Q: What does r²SCAN+rVV10 give for vacancy-compensated Ba-doped Pca2₁ ZrO$_{2}$, Ba on 3.12% of cation sites and vacancies on 1.56% of O sites ((111) film, equibiaxial strain +3%, one SQS realization, cell contents Zr$_{31}$BaO$_{63}$)?
A: The mean Bader charge on Ba atoms is 1.54 e, the mean Bader charge on Zr atoms is 2.68 e and the mean Bader charge on O atoms is -1.35 e.

Q: What does PBE0-D3(BJ) give for the gas-phase reaction ReBr5 → ReBr4 + Br (remark: a ground state's spin is unsure)?
A: The ΔH$_{diss}$(298 K) of the bond is 201.0 kJ mol⁻¹ and the ΔS of reaction at T = 298 K and p = 1 bar is 147 J/(mol K).

Q: What does transition-state theory on rev-vdW-DF2//r²SCAN+rVV10 give for the reaction O-H* + Hf(OtBu)4 → O-Hf(OtBu)3* + tBuOH (Hf(OtBu)4 = tetrakis(tert-butoxo)hafnium) on amorphous MoO$_{3}$ with 4.1 OH/nm² (model of the native oxide on Mo) (A = 1.46 nm², P = 10 Pa) (remark: this method missed its lab check on sticking probabilities; a structure isn't fully relaxed; an upper limit; no saddle was found; one patch of a glass that a learned potential made; with estimated vibrations)?
A: The log10 of the net turnover frequency in s⁻¹ at 150 °C, neglecting competing reactions is 4.1, the log10 of the net turnover frequency in s⁻¹ at 250 °C, neglecting competing reactions is 4.0, the log10 of the net turnover frequency in s⁻¹ at 350 °C, neglecting competing reactions is 3.8 and the log10 of the net turnover frequency in s⁻¹ at 450 °C, neglecting competing reactions is 3.0.

Q: What does RPBE//r²SCAN+rVV10 give for the etch step (*Si)3SiF + HF(g) + H2O(g) → (*Si)2SiF2 + *SiH + H2O(g) (HF breaking the Si-Si back bond, with H2O as the proton's relay) on H-terminated Si(111) with one H per top-layer Si atom (in-plane supercell area: 1.15 nm2) (remark: not checked against measurements; other bonds change too)?
A: The energy change of reaction, separated reactants to products after desorption is -0.03 eV, the energy change from the separated reactants to the products as adsorbed, desorption not included is -0.04 eV and the product desorption energy is 0.01 eV.

Task: estimate the ωB97M-V//ωB97X-D3(BJ) result for the gas-phase reaction MoCl5 + Si(NH2)4 → Mo(NH2)Cl4 + SiCl(NH2)3 (second reactant: a molecular model of an amino group; surface modeled: silicon nitride).
Answer: κ$_{Eckart}$ (highest TS, 100 °C) 1, κ$_{Eckart}$ (highest TS, 200 °C) 1, κ$_{Eckart}$ (highest TS, 300 °C) 1 and κ$_{Eckart}$ (highest TS, 400 °C) 1

Q: What does r2SCAN give for a freestanding (110) thin film (t = 1.75 nm) of Rh (Fm-3m) (number of atomic layers N = 13) (remark: not checked against measurements; magnetic here, unlike the bulk, perhaps spuriously)?
A: The excess energy with respect to bulk at 0 K is 0.254 eV per atom and the effective surface energy γ$_{eff}$ at 0 K (excess energy per nominal area) is 2.58 J/m².

Task: estimate the PBEsol on r²SCAN+rVV10 geometries result for an anatase cell of 8 TiO$_{2}$ units in which gallium replaces 4 of the titanium atoms and 2 oxygen atoms are missing (most favorable arrangement found, P1 symmetry, no external stress, a ≤ b in the ideal anatase frame) (remark: this method missed its lab check; the anatase cell is probably only metastable; the anatase cell is partly reconstructed).
Answer: ε$_{∞}$ along a 4.72, relative permittivity at optical frequencies for E ∥ b 4.90 and c-axis electronic dielectric constant 5.20

Task: estimate the BEEF-vdW on rescaled rev-vdW-DF2 geometries result for Ru in place of one Al atom 4.0 Å below the Al-terminated Al3Ti(110) surface (remark: the same calculation in rev-vdW-DF2 missed its lab check on pure metals).
Answer: E$_{f}$(Ru_Al) with respect to solid Ru and Al 0.73 eV

Task: estimate the ωB97M-V/SMD//B3LYP-D4 result for the aqueous cleavage of the Si-O bond of Si(CH3)(OH)2-OSiH3 (a cluster model of a low-k organosilicate) by water (helped by NH4⁺) (3 extra explicit H2O, [etchant] = 1 M, associative pathway) (remark: this method missed its lab check).
Answer: G(reactant complex) − G(separated reactants) at 25 °C 20.3 kJ mol⁻¹, free energy of activation from the separated reactants to the first transition state at 25 °C (Si–O bond formation with 2 hydrogen transfers) 113.6 kJ mol⁻¹, free energy ΔG of the reaction intermediate referenced to infinitely separated reactants (adduct, 25 °C) 110.4 kJ mol⁻¹, Gibbs free energy of TS2 (Si–O bond cleavage with 2 H transfers) relative to the separated reactants at 25 °C 111.2 kJ mol⁻¹ and ΔG(separated reactants → product complex) at 25 °C 36.4 kJ mol⁻¹

Task: estimate the r²SCAN on r²SCAN+rVV10 geometries result for a surface Si atom (bonded to H, 2 Si and 4 Ti; 0.1 Å above the adsorbate-free surface's top heavy atom) beside reacted SiH2(NHtBu)2 (split into C8H21N2Si (on Si and Ti) and H (on Si)) on clean C54-TiSi$_{2}$(001) (coverage = 0.64/nm2) (remark: the thin slab distorts; the surface is metastable, as it has a lower form; other products may be lower).
Answer: ground-state Bader charge of Si 0.12 e and Bader charge of Si with the core hole (hole charge included) -0.59 e

Q: What does r²SCAN+rVV10 give for a top Ga atom (originally bonded to 6 F) carrying 1 hfac (the surface has 1 F fewer) on GaF$_{3}$(01-12) surface at a six-coordinate site (in-plane supercell area: 2.01 nm2)?
A: The Bader charge of the Ga atom is 2.24 e, the Σq_Bader over the ligands is -0.65 e, the displacement of the Ga atom away from the surface is -0.12 Å, the d$_{min}$(Ga–surface) is 1.87 Å and the residual coordination number of the Ga atom to the surface is 5.

Q: What does r²SCAN+rVV10 give for Hf$_{0.5}$Zr$_{0.5}$O$_{2}$ in the polar orthorhombic phase (space group Pca2_1, No. 29) with uncompensated V_O on 1.56% of O sites (zero stress, one Hf$_{16}$Zr$_{16}$O$_{63}$ special quasirandom structure (SQS))?
A: The cell volume divided by the number of cation sites is 33.43 Å³ and the average polar distortion amplitude per anion, measured from the fluorite positions is 0.296 Å.

Task: estimate the PBEsol result for Mn$_{\mathrm{i}}$ diffusion in wurtzite GaN (path: the lowest for long-range travel within one plane, charge +2) (remark: a rival form or path lies close; the supercell may bias an open shell's anisotropy; not checked against measurements).
Answer: lowest principal component of the activation elastic dipole tensor, transition state minus the orientation average of the ground state (positive if the crystal expands) -0.4 eV, intermediate principal component of the activation elastic dipole, saddle point minus orientation-averaged ground state (positive if it expands the crystal) 0.9 eV and largest principal value of the saddle-point elastic dipole tensor relative to the orientationally averaged ground-state dipole tensor (positive for lattice expansion) 14.3 eV

Q: What does r²SCAN+rVV10 give for the reaction Si-H* + BuSH → Si-SBu* + H2 (BuSH = butanethiol) on H/Si$_{0.5}$Ge$_{0.5}$(100)-(2×1) (two H per dimer, one on each atom) (1.22 nm² periodic slab model) (remark: this method missed its lab check on barriers; one random arrangement of the alloy)?
A: The transition-state energy relative to the adsorbed state is 1.56 eV and the E$_{TS}$ − E(separated reactants) is 1.16 eV.

Task: estimate the r2SCAN result for antipolar orthorhombic (Pbca) ZrO$_{2}$ doped with 6.25 cat.% Al, charge-compensated by oxygen vacancies on 1.56% of the O sites (epitaxial constraint: polar phase (001), biaxial strain +2%, orientation of lowest energy for this phase, 1 SQS, Zr$_{30}$Al$_{2}$O$_{63}$) (remark: not checked against measurements).
Answer: shortest edge length of the pseudo-cubic unit cell 4.948 Å, pseudocubic lattice parameter b$_{pc}$, with a$_{pc}$ ≤ b$_{pc}$ ≤ c$_{pc}$ 5.155 Å and length of the longest pseudocubic cell edge 5.382 Å

Q: What does B2GP-PLYP-D3(BJ)//ωB97X-D3(BJ) give for the gas-phase dissociative ionization e⁻ + GaCl3(NHMe2) → GaCl2(NHMe2)⁺ + Cl + 2 e⁻ (remark: not checked against measurements)?
A: The thermochemical onset at 0 K is 10.88 eV.

Q: What does ωB97X-D3(BJ) give for gaseous BCl(OH)⁻ (singlet, in loosely held pieces, anion of: chloro(hydroxo)boron)?
A: The B–Cl distance is 3.954 Å and the B–O distance is 1.253 Å.

Task: estimate the HSE06 result for a missing As atom near the interface of Al$_{2}$O$_{3}$ on In$_{0.5}$Ga$_{0.5}$As(001) terminated by cations (within the In$_{0.5}$Ga$_{0.5}$As layer, 1.9 Å from its lower (001) face (cation-terminated) adjoining Al$_{2}$O$_{3}$ at interface 2, first shell 2 Ga + 2 In) (remark: one site in one model; a metastable level; the defect moves or rebonds away from this site; this method missed its lab check).
Answer: vertical charge transition level above the In$_{0.5}$Ga$_{0.5}$As VBM (charge +2 → +3) -0.04 eV, relaxation energy after the vertical transition from charge +2 to +3 0.44 eV and ΔQ (+3/+2) 7.3 amu^½ Å

Task: estimate the r2SCAN result for F_O in amorphous Ga-Zn oxide (Ga:Zn = 1:1) (charge -1, as a fluoride ion, with two electrons trapped near it, with F bonded to Ga at 2.06 Å, Ga at 2.23 Å, Ga at 2.29 Å) (remark: a learned potential made the glass).
Answer: harmonic frequency of the defect's highest localized mode with the host clamped 319 1/cm and Bader charge on that F atom -0.83 e

Task: estimate the LAK on r²SCAN geometries result for an O atom (bonded to 2 In and 2 Zn at 1.99 to 2.20 Å) in a-InGaZnO (In:Ga:Zn = 5:1:3) (undefected host, quenched structure no. 3) (remark: such values missed their lab check; a learned potential made the glass).
Answer: C_Q (e²qQ/h) of ¹⁷O -1.56 MHz

Task: estimate the DD-PBE0 on HSE06 geometries result for a complex of a N dopant on a C site and H in an interstitial position in 4H-SiC (4H polytype, charge +1, spin 1/2, on the quasi-cubic site of C, about Cs symmetry, nucleus: H with 3 Si at 1.92 to 2.00 Å and 3 C at 2.06 to 2.12 Å, part of the defect and with the most spin) (remark: this charge is never the stable one).
Answer: isotropic ¹H HFCC a$_{iso}$ 959 MHz, electron–nuclear dipolar coupling A$_{dip}$ of ¹H (A∥ = A$_{iso}$ + 2A_dip) 2.46 MHz and net spin within the atom's Voronoi cell 0.442 electrons

Task: estimate the ωB97M-V//ωB97X-D3(BJ) result for gaseous CoBr3 (name: cobalt tribromide) (remark: not checked against measurements; not a one-electron transition, so may not be a spectrum's first strong band).
Answer: electron affinity at the fixed neutral geometry 4.33 eV and vertical photodetachment energy of the anion 5.01 eV

Task: estimate the optB88-vdW//rev-vdW-DF2 result for CCCCC adsorbed on Ru/Si-terminated CsCl-type RuSi(110) (remark: the same calculation in rev-vdW-DF2 missed its lab check).
Answer: reaction energy of formation from gaseous CH$_{4}$ and gaseous H$_{2}$ 10.22 eV

Task: estimate the r²SCAN on r²SCAN+rVV10 geometries result for a T-phase (P42/nmc) HfO$_{2}$ (101) film with 5 layers of metal ions and vacuum on both sides (ε$_{∥}$ = +1.5% (biaxial), both faces clean, (hkl) in the 3.6 × 3.6 × 5.2 Å setting) (remark: not checked against measurements).
Answer: energy of the bulk counterpart under the same strain above the strain-free bulk P21/c phase 153.5 meV per cation

Q: What does scalar-relativistic Hartree-Fock give for an isolated neutral Xe–Ba atom pair (lowest-energy state found, classical scattering from the repulsive branch, as a function of c.m. collision energy) (remark: not checked against measurements)?
A: The transport cross-section σ$_{tr}$ at E = 100 eV is 7.31 Å², the transport cross-section σ$_{tr}$ at E = 300 eV is 4.29 Å², the transport cross-section σ$_{tr}$ at E = 1000 eV is 2.25 Å² and the transport cross-section σ$_{tr}$ at E = 3000 eV is 1.17 Å².

Task: estimate the PBEsol + transition-state theory with r²SCAN vibrations result for ZrAl$_{3}$ (I4/mmm) (D0_23 structure, 0.2 at.% excess Al) (remark: the same calculation in r2SCAN missed its lab check on diffusion in compounds; a lower path may exist).
Answer: E$_{a}$ of the formula-unit net-transport diffusivity (not tracer) at 300 °C, ⊥ c 3.56 eV, base-10 logarithm of the in-plane (basal) formula-unit diffusion coefficient for net, non-tracer transport, in cm²/s, at 100 °C -49.6, base-10 logarithm of the in-plane (basal) formula-unit diffusion coefficient for net, non-tracer transport, in cm²/s, at 300 °C -33.1 and base-10 logarithm of the in-plane (basal) formula-unit diffusion coefficient for net, non-tracer transport, in cm²/s, at 400 °C -28.4

Q: What does optB88-vdW//r²SCAN+rVV10 give for the reaction O-H* + Ru(EtCp)2 → O-Ru(EtCp)* + EtCpH (Ru(EtCp)2 = bis(ethylcyclopentadienyl)ruthenium) at a full inhibitor layer of 3-hexyne (bound by hexyne + H* → C6H11*; 2.7 per nm²), less one molecule per cell, on amorphous TiO2 with 4.1 OH per nm² (1.46 nm² cell) (remark: not checked against measurements; an unconfirmed saddle; one patch of a glass that a learned potential made)?
A: The E$_{TS}$ − E(separated reactants) is 0.68 eV, the transition-state energy relative to the adsorbed state is 2.06 eV and the transition-state destabilization by the inhibitor (positive if raised), inhibited minus uninhibited surface at their respective best sites is 0.65 eV.

Task: estimate the RPBE//r²SCAN+rVV10 result for a neutral N atom on C's site in H-covered diamond(001)-2×1 (1.01 nm² simulation cell) (remark: r2SCAN+rVV10 missed its lab check; a carrier lies partly on the slab's underside; its electronic state is in doubt).
Answer: ΔE(9→top), negative when favorable -0.53 eV, energy of the atom in the fourth layer under a dimer row relative to the ninth layer -0.09 eV and segregation energy to the 6th atomic layer from the 9th (negative = energetically favored) 0.13 eV

Task: estimate the rev-vdW-DF2 result for the reaction SiHF* → SiH* + F* on Si-terminated CoSi2(111).
Answer: length of the breaking F-Si bond in the transition state 2.32 Å, absolute value of the transition-state imaginary frequency, frozen slab 163 1/cm, net Bader charge on the adsorbate in the activated complex -0.45 e and ZPE correction to the forward barrier -0.05 eV

Q: What does r2SCAN give for Al$_{3}$Pt$_{2}$ (P-3m1) (remark: not checked against measurements)?
A: The product of bulk resistivity and electron mean free path for current along a, with constant mean free path is 14.4 ×10⁻¹⁶ Ω m², the (ρ₀λ)_c, constant mean free path is 28.5 ×10⁻¹⁶ Ω m² and the orientation-averaged ρ₀λ figure of merit in the constant-mean-free-path approximation is 17.2 ×10⁻¹⁶ Ω m².

Task: estimate the r²SCAN+rVV10 result for wurtzite-structure AlN containing 16.7 at.% calcium and 16.7 at.% silicon relative to total cations ((0001) film, equibiaxial strain +2%, one SQS realization, cell contents Al$_{32}$Ca$_{8}$Si$_{8}$N$_{48}$).
Answer: density ρ 3.155 g/cc, effective polar phonon frequency perpendicular to c 555 1/cm and effective polar phonon frequency along c 528 1/cm

Q: What does HSE06 give for a complex of a F dopant on an O site and an O monovacancy in monoclinic ZrO$_{2}$ (P2$_{1}$/c) (most favourable atomic arrangement for each defect charge) (remark: the supercell may bias an open shell's anisotropy; not checked against measurements)?
A: The lowest principal elastic dipole moment at charge 0 (positive sign: defect expands the lattice) is -2.6 eV, the intermediate eigenvalue of the elastic dipole tensor in charge state 0 (positive for lattice expansion) is -0.1 eV and the elastic dipole tensor, max. principal value (q = 0, > 0 for expansion) is 4.9 eV.